crystal & symmetry & theory & result \\
\hline
LaAgO2 & R-3m & r2SCAN & me* 0.40 m_0 \\
hexagonal Zr₅Pd₃H & #193 & r2SCAN & formation enthalpy -0.47 eV atom⁻¹ \\
monoclinic AlSbI₅ & #12 & r2SCAN+D4 & ρ_calc 4.32 g/cm3; signed distance to the hull of all other phases (positive above) 40 meV atom⁻¹ \\
trigonal NaAgI₂ & #156 & r2SCAN & calculated band-gap energy 2.52 eV \\